Computed values

SiO₂/Si(001) stack, Si atom (bonded to 1 P at 2.29 Å and 3 Si at 2.33 to 2.36 Å; bonded to the added P; 2.5 Å into the Si from the interface) at a Si dangling bond (backed by two Si and one O) with P in place of the Si (charge 0; 1.1 Å into the Si from the interface) in a stack | PBEsol ΔSCF on HSE06 geometries (remark: atoms' shifts narrowly missed their lab check; one small model of the interface; the frozen core made Si's shifts 12% too large in test molecules) | Si 2p BE shift vs. the same atom without the defect: 0.24 eV | initial-state part of the defect-induced Si 2p BE shift (same atom, with vs. without the defect): 0.28 eV | final-state relaxation contribution to the Si 2p BE shift vs. the same atom with no defect: -0.04 eV
gaseous Sb(SiMe3)Cl2⁺, doublet, cation of: dichloro(trimethylsilyl)antimony | ωB97X-D3(BJ) | zero-point energy correction: 3.109 eV
amorphous Ga-Zn oxide (Ga:Zn = 1:5), Zn atom (bonded to 3 O and 1 H; to 4 O without the defect; 1.54 Å from the defect) at an O vacancy holding one H (charge -1; as H on metal; the missing O was bonded to 1 Ga and 2 Zn; nearest metals Ga at 1.5 Å, Zn at 1.5 Å, Zn at 1.9 Å, Zn at 3.1 Å and Zn at 3.2 Å) | LAK on r2SCAN geometries (remark: such values missed their lab check; a learned potential made the glass; it may ionize in a larger cell; metals trap two of the electrons, and in HSE06 such forms are almost never as stable as charge +1) | ⁶⁷Zn NMR quadrupolar coupling parameter C_Q: 17.9 MHz
H₃PO₄-assisted hydrolysis of the Si-O bond of Si(CF₃)(OH)₂-OSiH₃ in water (cluster model of a low-k film or silane monolayer), 3 further explicit waters, etchant at 1 mol/L, associative path | ωB97M-V/C-PCM//B3LYP-D4 (remark: this method missed its lab check; the change with temperature is unreliable) | log10 of the Eyring rate constant per bond (s⁻¹) at 80 °C and 1 M etchant: -0.3 | log10 of the Eyring rate constant per bond (s⁻¹) at 160 °C and 1 M etchant: 0.1
gas-phase reaction W(CO)5(NMe3) → W(CO)5 + NMe3 | a collision-limit estimate on CCSD(T)//PBE0-D3(BJ) (remark: not checked against measurements) | log10 of the upper-bound first-order rate constant (s⁻¹) in the high-pressure limit at 200 °C: 1.1 | log10 of the upper-bound first-order rate constant (s⁻¹) in the high-pressure limit at 300 °C: 4.1 | log10 of the upper-bound first-order rate constant (s⁻¹) in the high-pressure limit at 400 °C: 6.3
oxidative attack of H₂O₂ on the Si–Si bond of the SiGe model cluster Si(OH)₃-Si(SiH₃)(GeH₃)₂ in aqueous solution, 3 further explicit waters, etchant at 1 mol/L, multistep oxidation | ωB97M-V/C-PCM//B3LYP-D4 (remark: this method missed its lab check; the change with temperature is unreliable) | log10 of the Eyring rate constant per bond (s⁻¹) at 80 °C and 1 M etchant: -3.7
Si2=N• dangling bond near the Si₃N₄/polar Al₀.₂₅Ga₀.₇₅N interfaces, 4.8 Å into the amorphous Si3N4 from interface 2, the N face, (000-1), of Al0.25Ga0.75N against Si3N4, total charge 0, reaction: N-H + H′2 → N-H′ + HH′ | RPBE (remark: one path at one site in one model; not checked against measurements) | E(initial) w.r.t. isolated passivated site (q = 0) + gas-phase H₂: 1.01 eV | energy of the final state with respect to the neutral passivated site alone and a free H₂ molecule: 1.01 eV
cubic BN (F-43m) with Sn on 3.12% of the B sites (2.7×10²¹ cm⁻³), periodic array of neutral dopants, at the undoped r2SCAN lattice, no spin-orbit coupling | TASK on r2SCAN geometries (remark: not checked against measurements) | EF relative to the CB edge (undoped host, rigid bands, equal number of added electrons): 0.785 eV | D(EF) for rigid bands of the pure host at matched electron density: 5.5e+21 per eV per cm³
gas-phase ligand exchange Ir(hfac)(CO)2 + SiH3N(CH3)2 → Ir(N(CH3)2)(CO)2 + SiH3OC(CF3)(CHC(CF3)(O)), hfac: hexafluoroacetylacetonate | transition-state theory with Eckart tunneling on r2SCAN-D4//ωB97X-D3(BJ) (remark: not checked against measurements; a far lower saddle may exist) | log₁₀[k∞(100 °C)/(cm³ molec⁻¹ s⁻¹)]: -25.2 | log₁₀[k∞(200 °C)/(cm³ molec⁻¹ s⁻¹)]: -22.8 | log₁₀[k∞(300 °C)/(cm³ molec⁻¹ s⁻¹)]: -21.9 | log₁₀[k∞(400 °C)/(cm³ molec⁻¹ s⁻¹)]: -21.2
monoclinic hafnium dioxide, interstitial H adjacent to a Sn atom occupying a Hf lattice site, net spin 1 μB at charge -2 and 0 μB at charge -3 | hybrid DFT (HSE06) (remark: one charge is never the lowest (negative U); the pair isn't bound at some charges) | (-2/-3) level relative to the valence band maximum: 4.37 eV | (-2/-3) level's depth below the conduction band minimum: 1.35 eV
aqueous cleavage of the Si-O bond of Si(OH)2-O in the ring Si(OH)2O(SiH2O)2 (a cluster model of strained SiO2) by two HF, 3 further explicit waters, etchant at 1 mol/L, its parts already together, associative path | ωB97M-V/SMD//B3LYP-D4 (remark: this method missed its lab check) | gas-phase electronic contribution to the activation free energy at 25 °C: -1.5 kJ mol⁻¹ | ΔΔG‡_solv (continuum model, 25 °C): -10.0 kJ mol⁻¹ | ΔZPE‡ at 25 °C: 5.0 kJ mol⁻¹ | thermal enthalpy correction to ΔG‡ (excluding ZPE) at 25 °C: -3.6 kJ mol⁻¹ | -TΔS term in the Gibbs free energy barrier at 25 °C: 63.5 kJ mol⁻¹
cubic Y2O3 [Ia-3], F on O's site next to Si on Y's site, in its lowest form at each charge | hybrid DFT (HSE06) (remark: not checked against measurements) | minimum principal component of the elastic dipole tensor, charge state +2, Fermi level at the valence band maximum (positive for expansion): -12.4 eV | median eigenvalue of Pij for q = +2 and EF = Ev (positive = lattice expansion): -10.2 eV | maximum eigenvalue of the elastic dipole tensor Pij for q = +2 and EF = E_VBM (positive = expansive): -7.5 eV
orthorhombic (Pca2_1) ZrO₂(001) ferroelectric capacitor with Mo(110) electrodes at zero bias, 8 cation planes thick, bcc Mo strained to fit the film, abrupt single-domain model, polarization counted from cubic fluorite, with 1/2 O removed for each outermost cation at its top interface, at the top electrode | RPBE on r2SCAN+rVV10 geometries (remark: the same calculation in r2SCAN+rVV10 missed its lab check; includes any change in the interface's bonding) | change in electron Schottky barrier height on polarization reversal (P away from minus toward the electrode): 0.27 eV
reaction Ni(CH2CHCH2)(Cp)* + H* → Ni(Cp)* + CH3CHCH2* on Al-terminated NiAl(100) | harmonic transition-state theory on optB88-vdW//rev-vdW-DF2 (remark: the same calculation in rev-vdW-DF2 missed its lab check on barriers; no saddle was found on the path) | base-10 logarithm of the per-site forward rate constant in s⁻¹ at 200 °C and unit coverages: 2.7 | base-10 logarithm of the per-site forward rate constant in s⁻¹ at 300 °C and unit coverages: 4.6 | base-10 logarithm of the per-site forward rate constant in s⁻¹ at 400 °C and unit coverages: 5.9 | 300 °C reverse rate constant per site at unit coverages, log10(k/s⁻¹): -2.5
a-Ga-Zn-O (cation ratio Ga:Zn = 1:1), Ga atom (with a share of the trapped electrons; neighbours O at 1.87, 1.89 and 1.96 Å; nearest metal Zn at 2.37 Å; 2.72 Å from the defect) at an O vacancy holding one H (charge -1; as H on metal; the missing O was bonded to 1 Ga and 2 Zn; nearest metals Zn at 1.5 Å, Zn at 2.1 Å, Ga at 2.7 Å, Ga at 2.9 Å and Ga at 3.4 Å) | DFT (r2SCAN) (remark: a learned potential made the glass; metals trap two of the electrons) | change in atomic-sphere s occupancy Δns (same atom, with the defect minus without): 0.13
a-In-Ga-O (cation ratio In:Ga = 1:2), O atom (bonded to 1 In and 2 Ga; 3.21 Å from the defect) at interstitial H (charge +1; as a hydroxyl; nearest metals Ga at 2.4 Å, Ga at 2.4 Å, Ga at 3.0 Å, Ga at 3.1 Å and In at 3.4 Å) | HSE06 on r2SCAN geometries (remark: such values missed their lab check; a learned potential made the glass) | ¹⁷O C_Q: 4.85 MHz
W(CO)₆ adsorbed on the clean Al(111) surface, coverage 0.91 per nm², intact | r2SCAN+rVV10 (remark: at best metastable, as a reacted form is lower in r2SCAN+rVV10) | deformation energy of the surface: 0.00 eV | adsorbate preparation energy: 0.01 eV | adsorbate-slab interaction energy, excluding deformation energies: -0.38 eV | nonlocal dispersion component of E_ads: -0.29 eV
Si dangling bond backed by two Si and one Ge near the SiO₂/Si₀.₇₅Ge₀.₂₅(110) interface, with the Si₀.₇₅Ge₀.₂₅ strained to Si, 0.8 Å into the Si0.75Ge0.25 from interface 2, total charge +1, reaction: Si-H + H on an anion → bare Si + H2 | DFT (r2SCAN) (remark: one path at one site in one model; the H2 is bound to the site; the reactants have a lower arrangement; the same calculation in HSE06 missed its lab check) | forward energy barrier: 0.43 eV | reaction energy: 0.26 eV
cubic wolfram (W) [#229], atomic oxygen adsorbed on the (110) surface, unreconstructed, with the step along [1-11], on the vicinal (5 4 -1) surface with terraces 11.6 Å wide, one O per 8.2 Å of step | RPBE on rescaled PBEsol geometries (remark: the same calculation in r2SCAN+rVV10 missed its lab check) | step-edge binding energy Eb (most favourable terrace site to most favourable step site, positive for attraction to the step): 0.45 eV | change in step formation energy per unit length when O moves from a terrace site to a step site: -54 meV/Å | base-10 logarithm of the occupation of the most favourable step site relative to the most favourable terrace site (dilute Boltzmann approximation, 25 °C): 7.6 | base-10 logarithm of the occupation of the most favourable step site relative to the most favourable terrace site (dilute Boltzmann approximation, 200 °C): 4.8 | base-10 logarithm of the occupation of the most favourable step site relative to the most favourable terrace site (dilute Boltzmann approximation, 400 °C): 3.4
amorphous Ga-Zn oxide (Ga:Zn = 1:2), Zn atom (bonded to 4 O; 3.68 Å from the defect) at an O vacancy holding two H (charge +2; as one H on metal and a hydroxyl; the missing O was bonded to 1 Ga and 3 Zn; nearest metals Ga at 1.7 Å, Zn at 2.1 Å, Zn at 2.3 Å, Zn at 2.9 Å and Ga at 3.4 Å) | DFT (r2SCAN) (remark: such values missed their lab check; a learned potential made the glass) | ⁶⁷Zn NMR quadrupolar coupling parameter C_Q: 29.6 MHz | quadrupole asymmetry parameter η: 0.61
gaseous α-terpinene, name: 1-isopropyl-4-methyl-1,3-cyclohexadiene | G0W0@ωB97X-D3(BJ)//ωB97X-D3(BJ) | binding energy of occupied level 1, counted from the highest, with levels of like energy grouped: 7.8 eV | binding energy of occupied level 2, counted from the highest, with levels of like energy grouped: 10.5 eV | binding energy of occupied level 3, counted from the highest, with levels of like energy grouped: 10.9 eV | binding energy of occupied level 4, counted from the highest, with levels of like energy grouped: 11.3 eV | binding energy of occupied level 5, counted from the highest, with levels of like energy grouped: 11.9 eV | binding energy of occupied level 6, counted from the highest, with levels of like energy grouped: 12.2 eV
missing nitrogen atom near the interface of Al₀.₂₅Ga₀.₇₅N coherently grown on GaN(0001), 1.0 Å into the Al0.25Ga0.75N from interface 1, the Ga face, (0001), of GaN against Al0.25Ga0.75N, total charge +1, reaction: the N vacancy + H2 → 2 H on its cations | HISS (remark: one path at one site in one model; not checked against measurements) | forward energy barrier: 0.18 eV | reverse activation energy: 2.18 eV | reaction energy: -2.00 eV
InGaZnO4 (R3m) with Ta on 4% of the In sites (4.9×10²⁰ cm⁻³), crystal with Ga and Zn in separate layers, periodic array of neutral dopants, at the undoped r2SCAN lattice, no spin-orbit coupling | DFT (r2SCAN) (remark: not checked against measurements) | electron–dopant scattering potential (rms matrix element × cell volume) for states 0.50 Å⁻¹ apart and 0.80 eV from the band edge: 25 eV Å³
gaseous Nb(OEt)2, name: diethoxoniobium | binary-encounter-Bethe (BEB) theory on G0W0 levels//ωB97X-D3(BJ) (remark: not checked against measurements) | electron-impact TICS at 8 eV: 0.458 Å² | electron-impact TICS at 10 eV: 1.34 Å² | electron-impact TICS at 12 eV: 2.55 Å² | electron-impact TICS at 15 eV: 4.89 Å² | electron-impact TICS at 20 eV: 9.48 Å² | electron-impact TICS at 30 eV: 15.8 Å²
orthorhombic molybdenum hemicarbide (Mo₂C) [#60], interstitial Sn | DFT (r2SCAN) | QTAIM atomic charge q(Sn): 0.05 e | atomic magnetic moment of tin: 0 μB | V_rel: 20.8 Å³ | d_min(Sn-Mo): 2.50 Å | d_min(Sn-C): 2.65 Å
Cl diffusion along the coincidence interface of Cu(111) with C-terminated 3C-SiC(-1-1-1), matched at 13:9 surface cells, rotated by 13.9°, SiC strained by -1.4% and -1.4% | DFT (r2SCAN) (remark: this method missed its lab check; an idealized interface) | energy penalty for substitutional occupancy by Cl relative to its most stable state there: 0.20 eV | ΔE(Cl_Cu–V_Cu) vs. the lowest-energy Cl configuration there: 0.00 eV
initially bare TiN(100), then modified (added O: 16.8 per nm²), recoil ejection of O from the surface, kick along the outward normal to the O atom, which has 2 O-Ti bonds to the surface and lies 3.24 Å below the highest atom, 0.71 nm² cell at 0 K, one trajectory after a recoil of 10.56 eV | r2SCAN molecular dynamics | kinetic energy of the oxygen atom's motion normal to the surface at 4.87 fs into the trajectory: 9.20 eV | kinetic energy of the oxygen atom's motion normal to the surface at 10.35 fs into the trajectory: 6.43 eV | kinetic energy of the oxygen atom's motion normal to the surface at 15.91 fs into the trajectory: 4.14 eV | kinetic energy of the oxygen atom's motion normal to the surface at 24.33 fs into the trajectory: 2.56 eV | kinetic energy of the oxygen atom's motion normal to the surface at 34.95 fs into the trajectory: 1.62 eV | kinetic energy of the oxygen atom's motion normal to the surface at 47.65 fs into the trajectory: 1.20 eV
bilayer of PtSSe (S-Pt-Se from the bottom) on PtSSe (Se-Pt-S from the bottom) in AcB BcA stacking, sites lettered from the bottom, anions in capitals | DFT (LDA) (remark: not checked against measurements) | energy relative to AcB CaB stacking: 137.11 meV per unit cell | vertical separation between the closest atomic planes of neighboring layers: 3.590 Å
ordered Hf₀.₅Zr₀.₅O₂ [#7], Ga atom occupying a Hf lattice site adjacent to a C atom occupying an O lattice site, polar orthorhombic phase, Hf and Zr in alternate (001) planes, charge -3, on the O site with 2 Hf at 2.12 to 2.24 Å and 2 Zr at 2.15 to 2.26 Å, atom: Ga with 1 C at 1.94 Å and 4 O at 1.94 to 2.44 Å, part of the defect | DFT (r2SCAN) | Ga Bader charge q (ground state): 1.70 e
the gas-phase reaction Ru(C2H5)Cp(CO)2 + Si(CH3)(OSiH3)3 → Ru(C2H5)(CH3)(CO)2 + Si(OSiH3)3(cyclo[CHCHCHCHCH]), second reactant: a molecular model of a methyl; surface modeled: a low-k organosilicate | PBE0-D3(BJ)//ωB97X-D3(BJ) (remark: not checked against measurements; another of the model's groups binds in the highest saddle, which may lie too low; part of the path wasn't followed, so the barrier may be higher) | ΔH‡ (298 K, singlet path, vs. separated reactants): 253.1 kJ mol⁻¹
amorphous In-Ga-Zn-O (In:Ga:Zn = 1:4:1), Ga atom (bonded to 4 O; 3.96 Å from the defect) at an O vacancy (charge 0; the missing O was bonded to 3 In and 1 Ga; nearest metals Ga at 1.6 Å, In at 1.8 Å, In at 2.6 Å, In at 2.7 Å and Ga at 3.2 Å) | HSE06 on r2SCAN geometries (remark: such values missed their lab check; a learned potential made the glass) | ⁷¹Ga NMR quadrupolar coupling parameter C_Q: 27.5 MHz
surface reaction SiH₃CH₃* → SiH₂CH₃* + H* on silicon-terminated tetragonal WSi₂(112) precovered with 4.0 N(CH₃)₂/nm², 1.24 nm² cell | rev-vdW-DF2 (remark: this method missed its lab check on clean surfaces' barriers) | transition-state energy relative to the adsorbed reactant: 0.94 eV | Ea of the reverse step, with the products adsorbed apart as the reference: 1.50 eV | TS energy vs. gas-phase reactant: 0.65 eV